Ta-Ni-Ga compound Ta4NiGa in P4/mcc
functional: r2SCAN
G: 133 GPa
modulus of elasticity in tension: 330 GPa